Computed values

At the PET-OMat-S (machine-learned potential) level, AgVZr in No. 129 shows a formation energy per atom of 0.0 eV per atom.

According to PET-MAD-S 1.6+D3(BJ) (machine-learned potential), Ga8P6AsSb in No. 38 has a formation energy per atom of -0.4 eV per atom.

At the DFT-r2SCAN level, Ti3NiS6 in R-3 shows a formation energy per atom of -1.4 eV per atom.

At the DFT (LDA) level, Al2CuNi3 in No. 123 shows a formation energy per atom of -0.5 eV per atom.

At the r2SCAN+D3(BJ) level, HgCdZn2As8 in No. 21 (remark: doubtful: it includes the strain energy of another functional's geometry) shows a formation energy per atom of -0.1 eV per atom.

According to DFT-HSE06, NbTaBa4Li6N8 in No. 5 has a formation energy per atom of -0.9 eV per atom.

At the PET-MAD-S 1.6 (machine-learned potential) level, Tl2SnFCl5 in I4mm shows a formation energy per atom of -1.4 eV per atom.

At the DFT-PBEsol level, IrRu4Mn in No. 6 shows a formation energy per atom of 0.1 eV per atom.

According to DFT-HSE06, BiSc3Te2 in No. 139 (remark: doubtful: it includes the strain energy of another functional's geometry) has a formation energy per atom of -1.1 eV per atom.

At the DFT-PBEsol level, CaYIr2Ga in Imm2 shows a formation energy per atom of -0.7 eV per atom.

According to MACE-MPA-0 (machine-learned potential), SrCa2Ga2 in P4/mbm (remark: doubtful: it relaxed to a cell whose proportions differ from the given one's by over 8%) has a formation energy per atom of -0.3 eV per atom.

According to SevenNet-l3i5 (machine-learned potential), Ti2PbO5 in No. 59 has a formation energy per atom of -2.6 eV per atom.

According to MACE-MPA-0 (machine-learned potential), CrNb4N5 in No. 87 has a formation energy per atom of -0.8 eV per atom.

According to DFT-PBEsol, BiCa2F in No. 14 has a formation energy per atom of -2.0 eV per atom.

According to SOGGA, In4ZnMg3As4Se4 in No. 160 has a formation energy per atom of -0.5 eV per atom.

At the DFT-HSE06 level, Ga2Te3 in Cc shows a formation energy per atom of -0.4 eV per atom. When Ga2Te3 (F-43m) is measured, the formation enthalpy is -193 kJ/mol (298 K, calorimetry).